aluminum on the zirconium site near the interface of a-ZrO₂ on a-Al₂O₃, at a depth of 0.7 Å in amorphous ZrO₂ from interface 1, 7-fold coordinated by O / r2SCAN (remark: one site in one model; a metastable level in HSE06; includes a wider rearrangement of the stack; involves a charge at which the stack's own anions bond to each other; not converged with the cell's size; the same calculation in HSE06 missed its lab check) / transition level above valence band of amorphous ZrO2 (+1/0) 1.00 eV